Computed values

Formula	System	Method	Remark	Result
a-SiO₂ (1.4 free OH nm⁻²)	etch step (*O)3Si(OH) + HCl(g) → (*O)2SiCl(OH) + *OH (HCl breaking the Si-O back bond), reaction site: Si, initial bonds to O: 1.62, 1.64, 1.64 and 1.66 Å, bond broken: 1.66 Å, cell area: 1.45 nm²	HSE06-D3(BJ)//r2SCAN+rVV10	not checked against measurements; one patch of a glass that a learned potential made; one site of one small amorphous model; the surface is metastable, as it has a lower form	adsorption energy before reaction (negative if bound) -0.49 eV
H-terminated Si(111) with one H per top-layer Si atom	etch step (*Si)GeI3 + H(g) → *Si• + GeHI3(g) (H• breaking the last Ge-Si back bond, from the Ge side), lateral cell area of 1.15 nm²	HSE06-D3(BJ)//r2SCAN+rVV10	not checked against measurements	adsorption energy before reaction (negative if bound) -0.02 eV; reaction energy (from the separated reactants to the separated products) -0.09 eV
2×1 reconstruction of the clean Si(001) surface	reaction SnH4(g) → SnH3* + H* (dissociative adsorption; SnH3 goes to the Ge atom and H to the Si atom) at the two atoms of one dimer (bare Si and bare Ge), 2.36 nm² slab cell	r2SCAN+rVV10	not checked against measurements	adsorption energy before reaction (negative if bound) -0.74 eV; reaction energy (from the separated reactants to the product) -2.31 eV